Calculated properties

Calculations on a Si atom (bonded to 1 O at 1.65 Å and 3 Si at 2.32 to 2.39 Å; 1.7 Å from the defect's centre; 1.2 Å into the Si from the interface) at an O vacancy with added H (charge 0; spin moment 1 μB; 1.1 Å into the Si from the interface) in a stack of SiO2-covered Si(001) (model #2) with r2SCAN ΔSCF on HSE06 geometries (remark: atoms' shifts narrowly missed their lab check; one small model of the interface; the mean of any spin-split line; the passivant doesn't stay bonded at the defect; the frozen core made Si's shifts 12% too large in test molecules) yield a change in the same atom's Si 2p binding energy on introducing the defect of -0.83 eV.
Calculations on the Ta_{Si} defect in silicon (charge +1, atom: Si with 4 Si at 2.36 to 2.43 Å and 1 Ta at 3.16 Å, 3.2 Å from the defect) with r2SCAN ΔSCF (remark: such values missed their lab check; one k-point can split like atoms by about 0.3 eV; the frozen core may make Si's shifts 10 to 20% too large) yield a ΔBE(Si 2p) vs. defect-free bulk of 0.46 eV, an initial-state contribution to the Si 2p core-level shift relative to the perfect crystal of 0.53 eV and a final-state term of the Si 2p CLS (referenced to the defect-free bulk) of -0.07 eV.